First-principles data

[r²SCAN+rVV10] (101) surface of α-cristobalite SiO2 with 4.9 Q³ silanols/nm², band of the O-H stretch of hydrogen-bonded OH bonded to Si (2 modes per cell) at the reacting site before the step Hf-O-H* + GaMe3 → Hf-O-GaMe2* + CH4 (earlier: HfCl4 binds at O-H and loses Cl as HCl, then H2O replaces the grafted group's Cl with OH, releasing HCl (three times)), computational cell 1.6 nm² in area: mean length of the bonds involved in the stretch = 0.983 Å, Cartesian IFC between the bonded atoms in the bond direction = 39.5 eV/Å², H···O H-bond distance = 1.77 Å